Q: What does ωB97X-D3(BJ) give for the product complex of the gas-phase ligand exchange BH(CH3)2 + BH3 → BH2CH3 + BH2CH3 (singlet)?
A: The B-C bond distance (bond that forms during the reaction) is 1.58 Å and the Mayer bond order of the B–C bond formed in the reaction is 1.20.

Q: What does ωB97X-D3(BJ) give for the gas-phase protolysis B(CH3)(NH2)2 + NH3 → B(NH2)3 + CH4?
A: The reacting B-C bond length in reactant 1 is 1.59 Å, the Mayer bond order in reactant 1 of the B–C bond involved in the reaction is 1.17, the Hirshfeld partial charge on the B atom of the first reactant is 0.18 e, the d(H–N) of the reacting bond in the second reactant is 1.01 Å and the Mayer bond order of the reacting H-N bond in the second reactant is 1.00.